First-principles data

SevenNet-0+D3(BJ) (machine-learned potential) run on TlGaSSe [P3m1], sheet, 4 layers finished: cleavage energy E_cl = 0.43 J m-2
r2SCAN+D3(BJ) run on rhombohedral molybdenum disulfide, 2D form, 3L finished: cleavage energy E_cl = 0.46 J m-2
PET-OMat-S+D3(BJ) (machine-learned potential) run on TlGaSeTe [#156], 2D form, 2L finished: cleavage energy E_cl = 0.32 J m-2
rev-vdW-DF2 run on AgPb4O4Cl [#85], 2D form, 1-layer slab finished: cleavage energy E_cl = 0.46 J m-2